Calculated properties

amorphous InGaZnO4 of low density (5.24 g/cm³), In atom (neighbours O at 2.01, 2.02, 2.11 and 2.12 Å; nearest metal Ga at 3.24 Å; 2.64 Å from the defect) at interstitial H (charge +1; as a hydroxyl; nearest metals Zn at 2.4 Å, In at 2.6 Å, In at 2.9 Å, In at 3.1 Å and Ga at 3.2 Å) / LAK on r2SCAN geometries (remark: such values missed their lab check, which had only other elements; a learned potential made the glass; the sign means little, as η is near 1) / quadrupole coupling C_Q of ¹¹⁵In: 253 MHz / field-gradient asymmetry η: 0.96